crystal  symmetry  theory  result
Cs2AgYI6  Fm-3m  r2SCAN+rVV10  closest Ag–I contact distance 2.98 angstrom; closest Y–I contact distance 3.00 angstrom; closest Cs–I contact distance 4.23 angstrom
Na3LaPu2Se6  #12  r2SCAN+rVV10  closest Pu–Se contact distance 2.93 angstrom; closest La–Se contact distance 2.99 angstrom; closest Na–Se contact distance 3.01 angstrom
Sr2Fe2P2N  #12  r²SCAN  closest Fe–N contact distance 1.85 angstrom; closest Fe–P contact distance 2.34 angstrom; closest Sr–N contact distance 2.70 angstrom
Cm2Sn2O7  Fd-3m  r²SCAN  closest Sn–O contact distance 2.07 angstrom; d_NN(Cm–O) 2.29 angstrom
MgHf2Zr  #99  r²SCAN  minimum Hf–Hf interatomic distance 3.09 angstrom; minimum Mg–Mg interatomic distance 3.13 angstrom; minimum Zr–Zr interatomic distance 3.13 angstrom
CaPdPtAl5  #44  r²SCAN  closest Pd–Al contact distance 2.40 angstrom; closest Pt–Al contact distance 2.42 angstrom; closest Ca–Pt contact distance 3.20 angstrom
La3Pd2Ga9  #71  r²SCAN  closest Pd–Ga contact distance 2.58 angstrom; minimum Ga–Ga interatomic distance 2.60 angstrom; closest La–Ga contact distance 3.17 angstrom
Sc5CoNi4  P4/mmm  r²SCAN  closest Sc–Co contact distance 2.71 angstrom; closest Sc–Ni contact distance 2.72 angstrom
EuTa6O16  Amm2  r²SCAN  closest Ta–O contact distance 1.88 angstrom; closest Eu–O contact distance 2.54 angstrom
Ca2InGaF8  #10  r²SCAN  closest Ga–F contact distance 1.88 angstrom; closest Ca–F contact distance 2.25 angstrom; closest In–F contact distance 2.42 angstrom
Ag3(PF6)Cl2  #12  r²SCAN  closest P–F contact distance 1.61 angstrom; closest Ag–Cl contact distance 2.47 angstrom
TbNiGe  #62  r²SCAN  closest Ni–Ge contact distance 2.44 angstrom; closest Tb–Ni contact distance 2.90 angstrom
MnHf3Te8  R-3m  r2SCAN+rVV10  closest Mn–Te contact distance 2.80 angstrom; closest Hf–Te contact distance 2.87 angstrom
Pr6Ti2O6S7  #11  r²SCAN  closest Ti–O contact distance 1.79 angstrom; closest Ti–S contact distance 2.29 angstrom; closest Pr–O contact distance 2.34 angstrom; closest Pr–S contact distance 2.85 angstrom
CuAgAl2  #63  r²SCAN  closest Cu–Al contact distance 2.56 angstrom; closest Ag–Al contact distance 2.76 angstrom
Sc4MgSnC2  #187  r²SCAN  closest Sc–C contact distance 2.28 angstrom; closest Sc–Sn contact distance 3.16 angstrom; minimum Mg–Mg interatomic distance 3.35 angstrom